Simulation summary

formula  symmetry  system  functional  remark  result
cobalt  Fm-3m  isolated 1.84 nm thick (110) slab, 15 atomic layers  RPBE on rescaled PBEsol geometries  this method missed its lab check on elements' work functions  WF 4.19 eV
titanium trialuminide  I4/mmm  freestanding nanowire (growth direction [100], diameter 1.02 nm), D022 structure, 20 atoms per repeat, as Al15Ti5  PBEsol on rescaled r2SCAN geometries  this method missed its lab check on elements' work functions  WF 4.03 eV
adlayer of cod molecules on the (100) surface of iridium  -  1.86 nm² cell, cod: 1,5-cyclooctadiene  rev-vdW-DF2  -  surface work function at 2.7 adsorbates/nm² 4.42 eV; Bader net charge per adsorbed species (mean) at 2.7/nm² -0.16 e; surface work function at 3.2 adsorbates/nm² 4.45 eV; Bader net charge per adsorbed species (mean) at 3.2/nm² -0.15 e
tungsten carbide  P-6m2  isolated 3.06 nm thick (11-20) slab, 21 atomic layers  RPBE on rescaled r2SCAN geometries  this method missed its lab check on elements' work functions  WF 4.49 eV
ScAl  Pm-3m  isolated 1.86 nm thick (100) slab, 11 atomic layers, both faces Al-terminated  r²SCAN  this method missed its lab check on elements' work functions  WF 3.83 eV
nickel  Fm-3m  isolated 0.8 nm thick (111) slab, 4 atomic layers  GGA-PBEsol  this method missed its lab check on elements' work functions  WF 5.24 eV
Pd2Al3  P-3m1  isolated 1.48 nm thick (11-20) slab, 7 atomic layers  PBEsol on rescaled r2SCAN geometries  this method missed its lab check on elements' work functions  WF 4.77 eV
tantalum arsenide  I41md  isolated 1.17 nm thick (001) slab, 8 atomic layers, unlike faces with the top one Ta-terminated, with 8.4 O atoms/nm² adsorbed in an ordered layer on the top face  r²SCAN  this method missed its lab check on elements' work functions  work function Φ averaged over both faces 5.21 eV
Al3Sc  Pm-3m  free-standing 2.03 nm diameter [110] nanowire, 110 atoms per repeat, as Al82Sc28  r²SCAN  this method missed its lab check on elements' work functions  WF 4.06 eV
adsorbate layer of AlCl on NiAl(100) with Al termination  -  1.0 nm² cell  rev-vdW-DF2  at best metastable in rev-vdW-DF2; a forced packing, past saturation  surface work function at 12.1 adsorbates/nm² 4.94 eV; Bader net charge per adsorbed species (mean) at 12.1/nm² -0.05 e
Pt2Al3  P-3m1  isolated 0.42 nm thick (01-12) slab, 6 atomic layers  r²SCAN  this method missed its lab check on elements' work functions  WF 4.67 eV
an adlayer of ZrCp on Al-terminated D023-ZrAl3(110)  -  2.45 nm² cell  rev-vdW-DF2  a forced packing, past saturation  surface work function at 4.9 adsorbates/nm² 3.38 eV; Bader net charge per adsorbed species (mean) at 4.9/nm² 0.39 e
cobalt monosilicide  P213  isolated 0.76 nm thick (111) slab, 12 atomic layers, unlike faces with the top one Co-terminated and cut 0.71 Å above the next Si layer, with 3 O atoms/nm² adsorbed in an ordered layer on the top face  RPBE on rescaled r2SCAN geometries  this method missed its lab check on elements' work functions  work function Φ averaged over both faces 4.83 eV
silver (100) surface, bare before adsorption, with 9.0 × 10¹⁴ F atoms/cm² adsorbed  -  1.33 nm² cell  RPBE//r2SCAN+rVV10  r2SCAN+rVV10 missed its lab check on level shifts  work function (WF) 6.62 eV; work-function difference, modified minus unmodified surface 2.58 eV
palladium (111) surface, bare before adsorption, with 15.3 × 10¹⁴ F atoms/cm² adsorbed  -  0.79 nm² cell  RPBE//r2SCAN+rVV10  a rebuilt layer, which a real surface needn't reach; its electronic state is in doubt; r2SCAN+rVV10 missed its lab check on level shifts; r2SCAN+rVV10's magnetism here may be an artefact  work function (WF) 6.29 eV; work-function difference, modified minus unmodified surface 1.26 eV
niobium disilicide  P6222  isolated 1.62 nm thick (10-10) slab, 23 atomic layers, both faces Si-terminated and cut 0.66 Å above the next Si layer  RPBE on rescaled r2SCAN geometries  this method missed its lab check on elements' work functions  WF 4.29 eV
Al3Ir  P63/mmc  free-standing 0.46 nm diameter [10-10] nanowire, 8 atoms per repeat, as Al6Ir2  PBEsol on rescaled r2SCAN geometries  this method missed its lab check on elements' work functions; partly reconstructed from the ideal cut  WF 3.58 eV
initially clean ZrN(100) after adsorption of 19.1 F atoms per nm²  -  0.84 nm² cell  rev-vdW-DF2//r2SCAN+rVV10  a rebuilt layer, which a real surface needn't reach; the slab may be too thin  work function (WF) 6.75 eV; work-function difference, modified minus unmodified surface 4.03 eV
an adlayer of Al(CH3) on Al/Cu-terminated η2-CuAl(001) (axes b < c < a)  -  1.23 nm² cell  rev-vdW-DF2  -  surface work function at 0.8 adsorbates/nm² 4.34 eV; Bader net charge per adsorbed species (mean) at 0.8/nm² 0.48 e; surface work function at 5.7 adsorbates/nm² 4.46 eV; Bader net charge per adsorbed species (mean) at 5.7/nm² 0.33 e; surface work function at 8.1 adsorbates/nm² 4.64 eV; Bader net charge per adsorbed species (mean) at 8.1/nm² 0.32 e
Ni2Al3  P-3m1  freestanding nanowire (growth direction [0001], diameter 0.59 nm), 10 atoms per repeat, as Al6Ni4  RPBE on rescaled r2SCAN geometries  this method missed its lab check on elements' work functions; counted from a Fermi level inside its gap  WF 4.23 eV
copper (100) surface, bare before adsorption, with 1.0 × 10¹⁴ S atoms/cm² adsorbed  -  1.01 nm² cell  RPBE//r2SCAN+rVV10  r2SCAN+rVV10 missed its lab check on level shifts  work function (WF) 4.53 eV; work-function difference, modified minus unmodified surface 0.19 eV
initially clean TiN(100) after adsorption of 5.6 I atoms per nm²  -  0.71 nm² cell  r2SCAN+rVV10  -  work function (WF) 5.53 eV; work-function difference, modified minus unmodified surface 2.72 eV
MoP  P-6m2  free-standing 0.65 nm thick (11-20) film, 4 atomic layers, with 5.6 H atoms/nm² adsorbed in an ordered layer on the top face  RPBE on rescaled r2SCAN geometries  this method missed its lab check on elements' work functions  work function Φ averaged over both faces 4.60 eV
niobium (110) surface, bare before adsorption, with 1.1 × 10¹⁴ S atoms/cm² adsorbed  -  0.92 nm² cell  rev-vdW-DF2//r2SCAN+rVV10  r2SCAN+rVV10 missed its lab check on level shifts  work function (WF) 4.84 eV; work-function difference, modified minus unmodified surface 0.12 eV